Simulation summary

When BiZnSrF [P4/nmm] is calculated with r2SCAN, the ΔH_f is -1.85 eV atom⁻¹.